crystal, system, theory, remark, shortest W–W bond [Å], max. W-W bond distance [Å], surface–adsorbate W–Ti bond length [Å]
adsorbate-free W (110) facet, "surface W atom (bonded to 10 W, and to Ti of the adsorbate; level with the adsorbate-free surface's top heavy atom; one of 2 alike) beside the adsorbed product of the step Ti(NMe2)3* → Ti(NMe2)2* + NMe2* (earlier: Ti(NMe2)4 dissociates at its bond to NMe2), coverage = 0.88/nm2", r2SCAN+rVV10, the product may have lower forms, 2.68, 3.19, 2.63